Calculated properties

When CoPtAl6 [No. 160] (cell parameters taken from CoNiAl6) is calculated with PBEsol+DMFT, the largest lasting moment of a d shell in the paramagnet is 0.483 μB, the largest instantaneous moment of a d shell is 1.495 μB and the mass enhancement of the quasiparticles is 1.346.

When MnCu5Sb [No. 123] is calculated with PBEsol+DMFT, the largest lasting moment of a d shell in the paramagnet is 3.505 μB and the largest instantaneous moment of a d shell is 3.634 μB.